LAK on r²SCAN geometries run on underdense amorphous InGaZnO4 of density 5.53 g/cm³, O atom (bonded to 4 In at 2.13 to 2.34 Å), quenched, defect-free, sample ID 8 (remark: such values missed their lab check; a learned potential made the glass) finished: ¹⁷O NMR quadrupolar coupling parameter C_Q = 3.04 MHz